Simulation summary

LC-ωPBE-D3(BJ)/SMD//B3LYP-D4 run on cleavage of the Zr–O bond by H3PO4 in water for the ZrF3-OZr(OH)3 cluster model of ZrO2, 3 addl. explicit H2O, 1 M etchant, alt. path (not lowest found), ligand association at the metal first (remark: this method missed its lab check; the metal has fewer neighbors than in many solids, so may react far more easily than its film; the metal may hold too few waters; ωB97M-V's barriers on metals are below measured ones; forms with a further bridge, which can be much lower, were left out) finished: ΔG‡ at 25 °C (maximum rise in G from the reactants or any prior minimum) = 62.3 kJ mol⁻¹
ωB97X-D3(BJ) run on gaseous InMe2(CH2Ph), name: (benzyl)dimethylindium finished: Hirshfeld charge of the indium atom = 0.58 e, net Hirshfeld charge of each methyl (CH3) ligand = -0.19 e, Hirshfeld charge on the benzyl ligand = -0.20 e
DFT-r2SCAN run on As1 Ga1, v_As, spin magnetic moments of 0 and 1 μB in charge states +1 and 0, respectively (remark: one charge is never the lowest (negative U)) finished: offset ΔQ of the potential energy curve minima for charge states +1 and 0 = 5.45 amu^½ Å, max. atomic displacement, +1/0 = 0.59 Å
DFT-r2SCAN run on t-HfO2 (P42/nmc), film constrained in plane to the (001) net of the polar phase, biaxially strained by -2%, in its own energetically favored orientation (remark: not checked against measurements) finished: direction-averaged optical permittivity = 4.74
r2SCAN+rVV10 run on hydroxylated (101) face of α-cristobalite SiO2 with 4.9 OH nm⁻² present as single silanols, band of the Si-O stretch of OH bonded to Si (mixed with the motion of the slab's own bonds; one mode per cell) at the reacting site after the step O-H* + Ru(EtCp)(dmpd) → O-Ru(EtCp)* + Hdmpd (dmpd = 2,4-dimethylpentadienyl), in-plane cell area of 1.6 nm² (remark: the product may have lower forms) finished: mean length of the bonds involved in the stretch = 1.627 Å, Cartesian force constant of the bonded pair projected onto the bond axis = 26.3 eV/Å², contribution of the assigned motion to the band = 77 %
harmonic transition-state theory on RPBE//rev-vdW-DF2 run on CH3C(C)C(C)CH3* + O* -> CH3C(C)C(C)CH2* + OH* on Ru (0001) finished: lg(kf/s⁻¹) at 200 °C, site-normalised, unit coverages = -2.6, lg(kf/s⁻¹) at 300 °C, site-normalised, unit coverages = 0.1, lg(kf/s⁻¹) at 400 °C, site-normalised, unit coverages = 2.0, log10 of the site-normalized backward rate constant in s⁻¹ at unit coverages, 300 °C = 7.0
DFT-r2SCAN run on Cu (Fm-3m), Fe on Cu's site (remark: the same calculation in PBEsol missed its lab check) finished: V_rel = 1.3 Å3, strain derivative of the formation energy under tensile biaxial strain in the (111) plane = -17 meV/%, formation energy change per unit tensile strain under [100] uniaxial stress = -2 meV/%
transition-state theory on rev-vdW-DF2 with r2SCAN+rVV10's prefactor run on O_1 on clean GaN(10-10) (remark: the same calculation in r2SCAN+rVV10 missed its lab check on barriers; the program warned about an electronic state) finished: adatom hop rate per path along the easy diffusion direction at 25 °C = 3.1e-06 s⁻¹, adatom hop rate per path along the easy diffusion direction at 100 °C = 0.020 s⁻¹, adatom hop rate per path along the easy diffusion direction at 250 °C = 420 s⁻¹, adatom hop rate per path along the easy diffusion direction at 400 °C = 110000 s⁻¹
DFT-r2SCAN run on InGaZnO4 in the amorphous phase, O atom (bonded to 3 In and 1 Ga; 3.78 Å from the defect) at interstitial H (charge +1; as a hydroxyl; nearest metals Ga at 2.4 Å, Ga at 2.5 Å, Zn at 2.7 Å, Ga at 3.0 Å and Ga at 3.1 Å) (remark: not checked against measurements; a learned potential made the glass; without the cell's charged background, about 0.2 eV higher per unit of positive charge; with the core hole its sign may differ) finished: initial-state O 1s core-level shift (CLS) from the mean O binding energy in the defect-free film = 0.06 eV, O 1s binding energy shift in the initial-state approximation, relative to the same atom without the defect = 0.14 eV
ωB97M-V/C-PCM//B3LYP-D4 run on aqueous-phase hydrolysis of the Si-N linkage by H3O⁺ in the Si(CH2SiH3)(OH)2-NHSiH3 cluster representing SiCN, 3 added explicit waters, c(etchant) = 1 mol/L, along the associative path (remark: this method missed its lab check) finished: reactant-complex free energy at 25 °C, referenced to the free reactants = 14.7 kJ mol⁻¹, activation free energy from the separated reactants to the first transition state (Si–O bond formation) at 25 °C = 34.9 kJ mol⁻¹, Gibbs energy of the addition intermediate at 25 °C measured from the isolated reactants = 24.4 kJ mol⁻¹, ΔG(TS2, Si–N cleavage + H transfer) vs. separated reactants at 25 °C = 44.0 kJ mol⁻¹, G_rel of the product complex (25 °C, reference: infinitely separated reactants) = -36.0 kJ mol⁻¹
DD-PBE0 run on F_O in amorphous In-Ga-Zn-O (In:Ga:Zn = 1:3:2), site: O, original first shell: 3 Ga at 1.86/1.87/2.19 Å + 1 In at 2.30 Å (remark: a learned potential made the glass; not checked against measurements; one site in one model; the ion has left its site, so it's more like an interstitial near a neutral vacancy) finished: (+1/-1) level's depth below the conduction band minimum = 0.29 eV
r2SCAN+rVV10//rev-vdW-DF2 run on decomposition of adsorbed Al(N(CH3)2)2F to adsorbed Al(N(CH3)2)2 and adsorbed F on RhAl(110) terminated by both Al and Rh (remark: the same calculation in rev-vdW-DF2 missed its lab check) finished: ETS − EIS, with the adsorbed reactant as initial state = 0.97 eV, transition-state energy relative to the gas-phase reactant = -1.99 eV
transition-state theory on optB88-vdW//r2SCAN+rVV10 (no better than guessing on published processes) run on bare TiN(100) vs. a-SiO2, σ(OH) = 4.1 nm⁻², initial uptake of (1-ethyl-1,4-cyclohexadiene)(ethylbenzene)ruthenium after the inhibitor trimethoxy(propyl)silane (100 Pa; a layer with a one-molecule gap in each cell wherever it stays), precursor pressure at the surface 10 Pa (remark: r2SCAN+rVV10 missed its lab check on sticking probabilities; first steps on ideal surfaces, not a film's selectivity; one patch of a glass that a learned potential made; the reference surface relaxed to a lower form; the slab has a lower form; this approach missed its lab check on selectivity; uptake on SiO2 is rough; uptake on TiN(100) may be too low) finished: log10(rate on TiN(100) / rate on SiO2) at 150 °C = -2.6
rev-vdW-DF2//r2SCAN+rVV10 run on amorphous Si3N4 with 4.3 NH2 and 4.3 NH per nm², carrying the product of RuO4 → RuO4* (with new covalent bonds), reaction RuO2(μ-O)2* + H2 → (RuO2(μ-O)2·H2)* (with its H-H bond parted), A = 1.16 nm² per cell (remark: not checked against measurements; its edge-sharing tetrahedra may be unusually reactive; one patch of a glass that a learned potential made; the precursor's own reaction is doubtful; the slab has a lower form) finished: reaction energy with the products still adsorbed, referenced to the separated reactants = -2.00 eV
a collision-limit estimate on ωB97M-V//PBE0-D3(BJ) run on gas-phase reaction YCp2(OEt) → YCp2 + OEt (remark: not checked against measurements) finished: log10 of the upper-bound first-order rate constant (s⁻¹) in the high-pressure limit at 200 °C = -33.6, log10 of the upper-bound first-order rate constant (s⁻¹) in the high-pressure limit at 300 °C = -24.3, log10 of the upper-bound first-order rate constant (s⁻¹) in the high-pressure limit at 400 °C = -17.7
scalar-relativistic CCSD(T) run on isolated system of one neutral calcium atom and one neutral germanium atom, lowest state found, referenced to the free atoms (remark: not checked against measurements) finished: pair interaction energy at an interatomic distance of 0.2 Å = 11720.8 eV, pair interaction energy at an interatomic distance of 0.25 Å = 7143.2 eV, pair interaction energy at an interatomic distance of 0.3 Å = 4622.1 eV, pair interaction energy at an interatomic distance of 0.35 Å = 3162.7 eV, pair interaction energy at an interatomic distance of 0.4 Å = 2267.8 eV, pair interaction energy at an interatomic distance of 0.45 Å = 1652.9 eV
optB88-vdW//r2SCAN+rVV10 run on a-TiO2 with an OH site density of 4.1 sites/nm², tetrakis(dimethylamido)hafnium adsorbed on a full inhibitor layer of acetylacetone (enol) (bound by Hacac + OH* → C5H7O2* + H2O; 2.0 per nm²), A = 1.46 nm² per cell (remark: not checked against measurements; one patch of a glass that a learned potential made) finished: E_ads of the molecule (negative = bound) = -1.31 eV
DFT-PBEsol run on wurtzite AlN with Lu on 50% of the cation sites, stress-free, one quasi-random Al24Lu24N48 cell finished: ε⊥^S (static, E ⊥ c) = 10.53, static dielectric tensor component ε33 at fixed strain = 14.80
r2SCAN-D4//PBE0-D3(BJ) run on gas-phase reaction AsH3 + NH3 → AsH2(NH2) + H2 (remark: not checked against measurements) finished: enthalpy change of the reaction at 298 K = 54.9 kJ mol⁻¹
scalar-relativistic ωB97M-V run on isolated system of one neutral helium atom and one neutral strontium atom, lowest state found, referenced to the free atoms (remark: not checked against measurements) finished: pair interaction energy at an interatomic distance of 3.5 Å = 0.062 eV, pair interaction energy at an interatomic distance of 3.75 Å = 0.034 eV
CCSD(T)//ωB97X-D3(BJ) run on vapor-phase conversion of TaBr5 and SiCl4 into TaBr4Cl and SiBrCl3 by exchange of ligands (remark: not checked against measurements) finished: ΔH of reaction at 298 K = 5.8 kJ mol⁻¹
PW6B95-D3(BJ)//ωB97X-D3(BJ) run on oxidative addition Co(CH2CHCH2)(CO)2(g) + H2(g) → CoH2(CH2CHCH2)(CO)2(g) (remark: the same calculation in ωB97M-V missed its lab check on transition metals' reaction enthalpies; a species has a lower, rearranged form) finished: ΔH of reaction at 298 K = 43.6 kJ mol⁻¹
HSE06 on r2SCAN geometries run on amorphous multicomponent oxide with In, Ga and Zn cations in a mole ratio of 2:2:1, In atom (bonded to 6 O at 2.07 to 2.39 Å), quenched, defect-free, sample ID 1 (remark: such values missed their lab check, which had only other elements; a learned potential made the glass; the sign means little, as η is near 1) finished: quadrupole coupling constant C_Q of ¹¹⁵In = -293 MHz
B2GP-PLYP-D3(BJ)//ωB97X-D3(BJ) run on the gas-phase dissociative ionization e⁻ + SnH3Et → SnH2Et⁺ + H + 2 e⁻ (remark: not checked against measurements) finished: thermochemical threshold at 0 K = 10.09 eV